With DLPNO-CCSD(T)/CBS//B3LYP-D4 plus ωB97M-V/SMD solvation, we obtain for the reaction in which H₂O₂ in water oxidizes the germanium–silicon bond of the SiGe model cluster GeH₃-SiH₃ (explicit solvation by 3 further H2O, 1 mol/L etchant, a pathway other than the lowest identified, oxidation proceeding in one step) (remark: this method missed its lab check; ωB97M-V's barriers for Ge and SiGe are far above those from measured etch rates) a Δ‡G at 25 °C (greatest increase from the reactants or any preceding local minimum) of 141.4 kJ mol⁻¹.

Calculations on the reaction Ge(GeH₃)₃-GeH₃ + HF₂⁻ (Ge-Ge cleavage, aqueous, Ge cluster model) (direct reaction in 1 M etchant without forming an adduct, 3 extra explicit solvent waters) with PBE0-D3(BJ)/SMD//B3LYP-D4 (remark: this method missed its lab check; ωB97M-V's barriers for Ge and SiGe are far above those from measured etch rates) yield a Δ‡G at 25 °C (greatest increase from the reactants or any preceding local minimum) of 176.1 kJ mol⁻¹ and a log10 of the Eyring rate constant per bond (s⁻¹) at 25 °C and 1 M etchant of -18.1.

Calculations on neutral Si–N hydrolysis of Si(NHSiH₃)F₂-NHSiH₃ (Si3N4 cluster model) in water (associative pathway in pure water, 3 extra explicit H2O) with r²SCAN-D4/SMD//B3LYP-D4 (remark: this method missed its lab check; ωB97M-V's Si-N barriers are far below those from measured etch rates) yield a Δ‡G at 25 °C (greatest increase from the reactants or any preceding local minimum) of 31.0 kJ mol⁻¹ and a log10 of the reaction rate per bond in 1/s from the Eyring equation for pure water at 25 °C of 7.4.

Calculations on the aqueous cleavage of the Si-N bond of Si(NH2)2(OH)-NH2 (a cluster model of silicon nitride) by OH⁻ (3 further explicit waters, etchant at 1 mol/L, associative path) with ωB97M-V/SMD//B3LYP-D4 (remark: this method missed its lab check; ωB97M-V's Si-N barriers are far below those from measured etch rates) yield a Δ‡G at 25 °C (greatest increase from the reactants or any preceding local minimum) of 64.1 kJ mol⁻¹, a log10 of the Eyring rate constant per bond (s⁻¹) at 25 °C and 1 M etchant of 1.6 and a per-bond log_10(k_TST/L mol⁻¹ s⁻¹) at 25 °C in the dilute limit of 1.6.